With r²SCAN+rVV10, we obtain for benzotriazole adsorbed on bare Rh(111) (coverage 1.01 per nm², intact) a closest bonding distance of adsorbate N to surface Rh of 2.05 Å, a closest bonding distance of adsorbate C to surface Rh of 2.15 Å, a maximum adsorption-induced N–N bond length change of 0.140 Å, a maximum adsorption-induced C–C bond length change of 0.088 Å and a largest change in carbon-nitrogen bond length on adsorption of 0.060 Å.